Calculated properties

Calculations on sodium lithium manganese fluoride (Na2LiMnF5) (Ima2) with r2SCAN+U yield an atomic volume of 12.4 Å³/atom.

Calculations on AgCu2PSe4 (I-42m) (temperature: 300) with r2SCAN yield a lattice contribution to the thermal conductivity at room temperature, maximized over direction (Boltzmann equation, r2SCAN functional) of 0.73 W/mK, an isotopically pure average lattice thermal conductivity at room temperature (r2SCAN, BTE) of 0.66 W/mK, a four-phonon contribution to the total scattering rate of heat-carrying phonons at room temperature (BTE, r2SCAN) of 27.9 %, a κ-weighted median phonon MFP (r2SCAN, BTE, 300 K) of 4.2 nm, a lattice thermal conductivity along the a axis at room temperature from the Boltzmann transport equation with r2SCAN of 0.73 W/mK and a phonon thermal conductivity along b at room temperature from r²SCAN Boltzmann transport calculations of 0.73 W/mK.

With r2SCAN+rVV10, we obtain for PbYBiZrO6 (P1) an E_f of -2.69 eV per atom.

With r2SCAN, we obtain for lithium nickel oxide (LiNi3O4) (Pm-3m) a theoretical band gap Eg of 0.00 eV.

Calculations on Rb5ErBr8 (C2/m) with r2SCAN+rVV10 yield a volumetric mass density of 3.61 g/cm3 and a formation energy with respect to competing phases of 62 meV/atom.

With PBEsol with the coupling to phonons, we obtain for Pd12P2H5 (P4mm) a Sommerfeld coefficient of 19.92 mJ/(mol K²).

Calculations on cesium nickel oxide (CsNiO2) (I-42d) with r2SCAN+U yield an E_f of -1.16 eV per atom.

Calculations on magnesium zinc nitride (MgZn2N2) (P-3m1) with HSE06 yield an atomic volume of 10.9 Å³/atom.

With r2SCAN, we obtain for ZnGa4ON4 (P63mc) an E_f of -0.83 eV per atom.

With r2SCAN, we obtain for strontium calcium telluride (SrCa3Te4) (Pm-3m) a shear elastic modulus of 25 GPa and an E of 62 GPa.

With r2SCAN+rVV10, we obtain for As2Te3 (arsenic tritelluride) (Pnma) (NSP calculation) an E_f of 0.04 eV per atom. Experimentally, As2Te3 (monoclinic, C2/m) has a formation enthalpy of -37.7 kJ/mol (298.15 K).

Calculations on Ba2AuAs (Fm-3m) with r2SCAN+rVV10 yield a B0 of 42 GPa.

With r2SCAN, we obtain for Sc2NS(10-12) surface (P63/mmc) a work function of 3.18 eV.

With r2SCAN, we obtain for the (0001) surface of CaSiTeO6 (P-6c2) an E_vac − E_VBM of 4.74 eV.

Calculations on the Rb-Pd compound Rb4Pd (P-3m1) with r2SCAN yield a total magnetic moment per atom of 0.00 Bohr magnetons per atom.

With r2SCAN, we obtain for barium zirconium titanium oxide (Ba7Zr6TiO21) (R-3) an E_f of -3.56 eV per atom.

With r2SCAN+rVV10, we obtain for potassium strontium molybdenum oxide (K2SrMo2O8) (R-3m) an E_f of -2.52 eV per atom.

Calculations on NiF2 (Pbcn) with hybrid HSE06, quasi-harmonic to first order yield a HSE06 αc at room temperature of 8.2 ×10⁻⁶ K⁻¹. When NiF2 (rutile, P42/mnm) is measured, the linear thermal expansion coefficient is 9 10⁻⁶/K (along c, 298 K).

Calculations on yttrium technetium silicide (YTc2Si) (Cmcm) (spin-orbit: if heavy) with r2SCAN yield a logarithmic moment ω_log of the Eliashberg spectral function at the r2SCAN level, after any spin-orbit correction of 20.2 meV, a clean-limit London penetration depth (r2SCAN, with any spin-orbit correction) of 76 nm, a ξ0 (clean limit, r2SCAN + any SOC correction) of 1005 nm, a λ⟨ω²⟩ (r2SCAN, with any SOC correction) of 223 meV² and a thermodynamic critical field Hc at 0 K of 3 mT.

Calculations on iron vanadium oxide (FeV2O6) (C2/c) (temperature: 300) with Boltzmann equation in r2SCAN+U yield an average phonon linewidth-to-frequency ratio at room temperature from the Boltzmann transport equation with r2SCAN+U of 3.87 % and a proportion of κ_lat due to intermode phonon tunnelling at room temperature (Boltzmann transport, r²SCAN+U) of 20.06 %.

Calculations on the Th-Rh-Pd compound ThRhPd2 (P4/mmm) with r2SCAN+rVV10 yield a theoretical band gap Eg of 0.00 eV.

Calculations on LaCuTeSe (P21/c) with r2SCAN+rVV10 yield an E_f of -1.42 eV per atom.

Calculations on silver lead telluride (Ag2PbTe2) (P-3m1) (gap: HSE06, wavelength: 365, period: 100, width: 30, height: 150) with r2SCAN with the gap of HSE06, with independent particles yield a film RI at 365 nm of 2.88 and a thin-film extinction coefficient (k) at λ = 365 nm of 3.37.

Calculations on zinc gallium tin nitride (ZnGa2SnN4) (I-4) with r2SCAN yield an E_f of -0.36 eV per atom.